First-principles data

Within HSE06, LaSbS₂Br₂ (P2₁/c) is found to have a formation energy of -1.47 eV atom⁻¹.